DFT results

| Compound | Space group | experiment | Functional | Remark | Enthalpy of formation [eV per atom] |
|---|---|---|---|---|---|
| TiNbFe4 | P63mc | - | LDA | - | -0.37 |
| Ag2O3 | Fdd2 | formation enthalpy = 33.9 kJ/mol (298 K) | PBE | - | 0.03 |
| ZnAuGe2 | Pmn21 | - | revPBE | doubtful: it includes the strain energy of another functional's geometry | 0.11 |
| orthorhombic Ta2O5 | Cmmm | Ta2O5 (phase not stated): formation enthalpy = -2100 kJ/mol (298 K) | PBEsol | - | -2.84 |